First-principles data

Formula & Case & Functional & Remark & Fermi-referenced Ir 4f7/2 XPS binding energy calibrated to a single measured peak [eV] & Ir 4f7/2 core-level shift with respect to the substrate line [eV] \\
\hline
pristine iridium (111) substrate & surface Ir atom (bonded to 9 Ir, and to Si of the adsorbate; 0.1 Å above the adsorbate-free surface's top heavy atom; one of 2 alike) beside reacted SiH2I2 (split into SiH (on Ir), H (on Ir) and 2 × I (on Ir)), surface coverage 0.98 nm⁻² & RPBE ΔSCF on r²SCAN+rVV10 geometries & its lab check passed, but had no case like this; other products may be lower & 60.38 & -0.43 \\